| crystal | symmetry | case | theory | remark | result |
|---|---|---|---|---|---|
| m-hafnium dioxide | - | P_O, on the O site with 3 Hf neighbours at a mean 2.08 Å, net spin 0 μB at charge +3 and 1 μB at charge +2, in a metastable form at charge +3 | hybrid DFT (HSE06) | it has rearranged away from the named sites; one charge is never the lowest (negative U); one vibration describes it poorly; the host also self-traps holes; such barriers missed their lab check, and real ones can be far lower | classical hole capture barrier at charge +2 from the configuration coordinate diagram 0.54 eV; Marcus barrier for hole capture in charge state +2 0.24 eV |
| the gas-phase reaction CH2CHCHCCH2 → CH2CCHCCH + H2 | - | - | PBE0-D3(BJ) | - | magnitude of the imaginary frequency at the transition state 1182 cm⁻¹; shortest C-H distance in the transition state (breaking bond) 1.572 Å; longest C-H distance in the transition state (breaking bond) 1.583 Å; hydrogen–hydrogen distance in the transition state (bond being made) 0.925 Å |
| first transition state in the aqueous cleavage of the Si-C bond of Si(OSiH3)(OH)2-CH3 (a cluster model of a low-k organosilicate) by HF | - | 3 further explicit waters, etchant at 1 mol/L, associative path; at this point: Si-F forms and 4 H transfers | B3LYP-D4/C-PCM | - | Si–C_LG distance (LG: leaving group) 1.845 Å; imaginary frequency (absolute value) 167 cm⁻¹; bond-forming Si–F distance 2.407 Å; angle between the forming bond and the leaving-group bond 89 degrees |
| amorphous In-Ga-Zn oxide (In:Ga:Zn = 2:1:1) | - | In atom (bonded to 6 O; 3.84 Å from the defect) at an O vacancy holding one H (charge -1; as H on metal; the missing O was bonded to 2 In and 2 Zn; nearest metals Zn at 1.5 Å, Zn at 2.1 Å, In at 2.5 Å, In at 2.5 Å and In at 2.9 Å) | DFT (r2SCAN) | such values missed their lab check, which had only other elements; a learned potential made the glass; it may ionize in a larger cell; metals trap two of the electrons, and in HSE06 such forms are almost never as stable as charge +1; includes a lasting rearrangement of the glass | nuclear quadrupole interaction constant C_Q(¹¹⁵In) 265 MHz; asymmetry parameter η of the electric field gradient tensor 0.48 |
| Ru monomer at an A step (square microfacet) on Pt(111) | - | - | transition-state theory on PBEsol | the same calculation in r2SCAN+rVV10 missed its lab check on barriers; the adatom is metastable, as it's lower once it enters or rearranges the surface | rate constant k(25 °C) per path for hops along the step's lower edge 3.3e-05 s⁻¹; rate constant k(100 °C) per path for hops along the step's lower edge 0.095 s⁻¹; rate constant k(250 °C) per path for hops along the step's lower edge 840 s⁻¹; rate constant k(400 °C) per path for hops along the step's lower edge 130000 s⁻¹ |
| thermal ALD of Ni2Si on Ni-terminated δ-Ni2Si(100) (axes b < a < c) from Ni(CH2CHCH2)Cp, then SiCl4, then H2 | - | doses: 10 Pa for 2 s then 100 Pa for 10 s then 100 Pa for 10 s, with 5 s purges | a mean-field microkinetic model on RPBE//rev-vdW-DF2 (worse than guessing on published processes) | this model missed its lab check; growth from the precursor alone may be false; the precursor already loosens a ligand as it lands; the model has no sink for the precursor's carbon, so any that stays limits growth; self-limited growth, off the film's composition | net number of Ni atoms deposited per unit area per cycle at 100 °C 1.7 atoms/nm²; net number of Si atoms deposited per unit area per cycle at 100 °C 0.00 atoms/nm²; net number of Ni atoms deposited per unit area per cycle at 200 °C 3.9 atoms/nm²; net number of Si atoms deposited per unit area per cycle at 200 °C 0.00 atoms/nm²; net number of Ni atoms deposited per unit area per cycle at 300 °C 2.6 atoms/nm²; net number of Si atoms deposited per unit area per cycle at 300 °C 0.00 atoms/nm² |
| hydroxylated wurtzite ZnO(0001), with 5.6 bridging OH per nm² | - | surface Zn atom (bonded to 3 O, and to Cl of the adsorbate; 1.3 Å below the adsorbate-free surface's top heavy atom; one of 2 alike) beside the adsorbed product of the step O-H* + HfCl4 → O-HfCl3* + HCl, coverage 0.92 per nm² | HSE06 ΔSCF on r2SCAN+rVV10 geometries | its lab check passed, but had no case like this; the slab has an unscreened polarization field; the slab's own field lowers the top's lines by roughly 0.2 eV against the substrate's; the product may have lower forms | Zn 2p3/2 BE shift from the substrate signal 0.35 eV |
| gas-phase electron-impact dissociative ionization e + WO3 → WO2⁺ + O + 2e | - | - | B2GP-PLYP-D3(BJ)//ωB97X-D3(BJ) | not checked against measurements | thermochemical reaction threshold ΔE(0 K) 14.93 eV |
| zinc-blende indium(III) arsenide | F-43m | Sn_In, in the growth that favours it most, with chemical potentials relative to the elements of -0.18 eV for Sn and -0.72 eV for In | r2SCAN+rVV10 with HSE06 band edges + a hydrogenic model with r2SCAN's band mass | not checked against measurements | formation energy (charge 0, Fermi level at VBM) -0.09 eV |
| hydrogenated amorphous silicon carbonitride (SiCN:H) with 39% H (modelled as Si36N22C28H54) | - | reaction Si-C + HF → Si-F + H-C of one molecule with one Si-C bond, at one 1.87 Å bond picked for a low transition state, with the attacked Si bonded to 4 C, and the leaving C to 1 H and 3 Si at angles of 85°, 104° and 123° to the bond | PBE0-D3(BJ) on r2SCAN+rVV10 geometries | the same calculation in r2SCAN+rVV10 missed its lab check on reaction energies; the glass is a bond-switching model | ΔEr with respect to the isolated gas molecule and the empty glass host (exothermic if < 0) -1.44 eV |
| the product complex of the gas-phase ligand exchange SiCl4 + Al(CH3)3 → SiCl3CH3 + Al(CH3)2Cl | - | singlet | ωB97X-D3(BJ) | - | S_rel (298 K, 1 bar, separated reactants as zero) -148.5 J/(mol K); additional inter-reactant Cl–Al bond distance 2.60 Å; Cl-Al MBO (additional reactant–reactant bond) 0.29; q_Hirshfeld (first reactant fragment) -0.04 e |
| polar orthorhombic (Pca21) Hf0.5Zr0.5O2 with Be on 6.25% of the cation sites and compensating vacancies on 3.12% of the O sites | - | stress-free, one quasi-random Hf15Zr15Be2O62 cell, single domain, axis 1 the long one and 3 along the polarization as counted from fluorite | DFT-LDA | not checked against measurements | elastic constant C44 72 GPa; elastic constant C55 71 GPa; elastic constant C66 95 GPa |
| Cu substituting for Ga near the a-Al2O3/a-InGaZnO4 interface | - | 1.9 Å into the amorphous InGaZnO4 from interface 1 | TASK | one site in one model; the glass itself may hold the carrier; includes a wider rearrangement of the stack; its depth differs with its charge; the same calculation in HSE06 missed its lab check | (+2/0) charge transition level above the VBM of amorphous InGaZnO4 0.13 eV |
| bare (0001)-oriented ruthenium surface | - | Ga atom (in ClGa; bonded to Cl, and to 3 Ru of the surface) of reacted GaCl3 (split into ClGa (on Ru) and 2 × Cl (on Ru)), coverage 0.99 per nm² | r2SCAN ΔSCF on r2SCAN+rVV10 geometries | its lab check passed, but had no case like this; its calibration, in a metal, may not carry over; other products may be lower | Ga 2p3/2 core-level binding energy relative to EF (calibrated against one experimental peak) 1116.38 eV |
| missing oxygen atom in amorphous In-Zn oxide with an In-to-Zn atomic ratio of 1:1 | - | 162-atom sample no. 1, Fermi level at the conduction band minimum, against ½O2 | HISS | a learned potential made the glass; not checked against measurements; corrected for the glass's own relaxation | E_form,min + E_mig (long-range), charge +2 4.10 eV |
| antipolar Pbca polymorph of HfO2 with zirconium on 25% of the metal sites (each cation plane normal to the polar phase's b axis filled before the adjacent one is started) | - | stress-free, Hf24Zr8O64 cell | r2SCAN+rVV10 | - | smallest of the three pseudocubic lattice parameters 5.002 Å; intermediate pseudocubic lattice constant 5.056 Å; length of the longest pseudocubic cell edge 5.229 Å |